Simulation summary

Sr2ZrTiO6 (P4mm) by GGA-PBE → mean atomic volume 13.6 Å³ per atom
rhombohedral Al$_4$NiRu (R$\bar{3}$m, #166) by GGA-PBE → DOS within ~0.4 eV of E$_F$ 0.493 states/eV per atom
body-centered cubic Mo, (110) slab, film thickness 8.8 Å by PET-OMat-S (machine-learned potential) → surface energy γ 2.77 J/m^2; vs observed: Mo (bcc, Im-3m): mean surface energy 2.2 J/m²
orthorhombic CoW$_2$B$_2$ (Immm, #71), (100) slab, film thickness 6.3 Å by GGA-PBE → DOS within ~0.2 eV of E$_F$ 0.551 states/eV per atom